r2SCAN+D3(BJ) predicts that triclinic SiAsS [P-1, No. 2] has an average volume per atom of 23.1 Å^3/atom.
DFT-PBEsol gives Co_{Ni} (site 3 of 5) in tetragonal Ni₁₂AlAs₃ [P4/mmm, No. 123] (4.17% Co doping) a cell parameter a of 3.523 Å, a c lattice constant of 14.18 Å, an average of the 12 shortest interatomic distances from the doping site of 2.498 Å and a ΔV_atom/V_atom of -0.191 %.
SevenNet-l3i5 (machine-learned potential) gives a neutral La vacancy (6-fold site) in La3Rh2C2N3 [I4/mmm] (50-atom cell, from the pure elements) a formation energy E_f of 1.71 eV.
DFT-r2SCAN predicts that tetragonal Hf₅MnFe₄ [P4/mmm, No. 123] (remark: doubtful) has a spin polarization around the Fermi energy of -49.65 % and a highest spin magnetic moment among all atomic sites of 0.992 μ_B.
DFT-HSE06 gives Va_{C}⁰ (site 1 of 4) in trigonal ordered Ge₁.₇₅Si₀.₂₅C [P3m1, No. 156] (36 atoms per supercell, pure elements as reference) (remark: doubtful: it includes the strain energy of another functional's geometry) a formation energy E_f of -3.22 eV.
DFT-HSE06 predicts that In_{Ti} in tetragonal ordered MgZr₀.₅Ti₀.₅O₃ [P4mm, No. 99] (1 out of 4) (remark: doubtful: it includes the strain energy of another functional's geometry) has a substitutional energy of 7.45 eV.
DFT-r2SCAN gives Au4In2Sb [R-3m] (remark: doubtful: it relaxed to a cell whose proportions differ from the given one's by over 8%) a bulk modulus of 57 GPa.
r2SCAN+D3(BJ) predicts that S_{Se}⁰ in orthorhombic AlPS₂Se₂ [P222, No. 16] (24-atom host supercell) has an average outward displacement of the defect's nearest neighbors of 0.022 Å and a largest atomic shift in the host crystal of 0.079 Å.
rev-vdW-DF2 gives monoclinic ZrWS₃Se [Pm, No. 6] an average volume per atom of 20.2 Å^3/atom.
DFT-r2SCAN predicts that a (10-10) film of Sc3Pt2Ga3 (about 12 Å thick (on the ordered crystal's own axes), with Pd for the outermost Pt) (remark: doubtful) has a density of electronic states g(E) within roughly 0.2 eV on either side of the Fermi level of 0.531 states/eV per atom.
optB88-vdW gives Br_{S} (site 8 of 8) in triclinic ordered Hf₀.₂₅Zr₀.₅Ti₀.₂₅S₂ [P1, No. 1] (1 out of 16) (remark: doubtful: it includes the strain energy of another functional's geometry) a substitutional energy of 0.14 eV.
DFT-HSE06 predicts that tetragonal LaYMg₂Cd₄ [P4/mmm, No. 123] has a polycrystalline transverse sound velocity of 2.158 km s⁻¹ and an elastic Debye temperature θD of 246.0 K.
HISS gives orthorhombic Ag₂SiSeTe₂ [Cmc2₁, No. 36] a theoretical energy gap of 1.50 eV.
HISS predicts that the (1 0 1) surface of tetragonal Zr₂TiZn₃ [P4/mmm, No. 123] (9.2 Å thin film) has a theoretical energy gap of 0.00 eV.
DFT-r2SCAN gives Cd substituting for In (site 3 of 3) in In5Al2As7 [I-4m2] (1 in 10) a cell parameter a of 4.204 Å, a c lattice constant of 42.34 Å, an average of the 4 shortest interatomic distances from the doping site of 2.650 Å and a ΔV_atom/V_atom of -0.068 %.
DFT-PBEsol predicts that Cl_{Se} in orthorhombic Ba₃InSe₄Br [Fmmm, No. 69] (1 out of 16) has a M_tot per cell of 1 μ_B and a highest spin magnetic moment among all atomic sites of 0.215 μ_B.
HISS+SOC gives the (10-10) surface of trigonal Pb₆STe₅ [P-3m1, No. 164] (3.9 Å thin film) a theoretical Eg^dir of 0.457 eV.
vdW-DF2 predicts that monoclinic ordered CrGaSe₀.₅S₂.₅ [Cm, No. 8] has an average volume per atom of 21.9 Å^3/atom.
DFT-PBEsol predicts that orthorhombic CaRhBi [Pnma, No. 62] has an average volume per atom of 22.5 Å^3/atom.
DFT-HSE06 predicts that hexagonal YSi₂ [P6/mmm, No. 191] has a density of electronic states g(E) within roughly 0.2 eV on either side of the Fermi level of 0.528 states/eV per atom and an average Fermi velocity of 8.054 10⁵ m/s.
CAM-B3LYP gives monoclinic ordered CaLi₄As₁.₅P₀.₅ [Pm, No. 6] a theoretical energy gap of 4.28 eV.
DFT (LDA) gives the (11-20) surface of Ti4C2SSe [P-6m2] (6.4 Å film) a density of electronic states g(E) within roughly 0.2 eV on either side of the Fermi level of 0.613 states/eV per atom.
r2SCAN+D3(BJ) predicts that orthorhombic Ti₃Ir₂Si₃ [Cmcm, No. 63] has a density of electronic states g(E) within roughly 0.4 eV on either side of the Fermi level of 0.595 states/eV per atom.
GAM gives Pd_{Cu}⁰ (next to 4 Cu and 8 Pt) in tetragonal Pt₂PdCu₃ [P4/mmm, No. 123] (54-atom host supercell) a density of electronic states g(E) within roughly 0.4 eV on either side of the Fermi level of 0.919 states/eV per atom.
DFT-r2SCAN predicts that Cl substituting for O (5-fold site) in Ba2YZrO6 [C2/m] (1 in 18) has a substitutional energy of -0.43 eV.
DFT-r2SCAN gives Va_{Cd}⁰ (next to 4 Te) in rhombohedral Cd₄Zn₃Se₂Te₅ [R3m, No. 160] (42-atom host supercell) an average outward displacement of the defect's nearest neighbors of -0.307 Å and a largest atomic shift in the host crystal of 0.320 Å.
GW (G0W0@HSE06) gives Va_{Cl}⁰ (1-fold site) in triclinic LiCl₂ [P-1, No. 2] (24-atom host supercell) a theoretical HOMO-LUMO gap of 4.667 eV.
PBEsol+U+D4 gives a sheet of UO2Cl a net spin moment of 0.25 Bohr magnetons per atom.
DFT-PBEsol predicts that tetragonal Ru₂NiGeSi₂ [P4/mmm, No. 123] has a bulk modulus of 233 GPa.
GAM gives the (10-11) surface of La2AuAl6Ge4 [R-3m] (11.0 Å film) a work function Φ of 3.32 eV.
WC predicts that the (100) surface of Pd2AuIn2 [P4/mbm] (3.7 Å film) (remark: doubtful: it includes the strain energy of another functional's geometry) has a surface energy of 1.38 J m⁻².
DFT-HSE06 predicts that a neutral O vacancy (site 4 of 8) in MgZn7O8 [R3m] (48-atom cell, from the pure elements) has a formation energy E_f of 4.02 eV.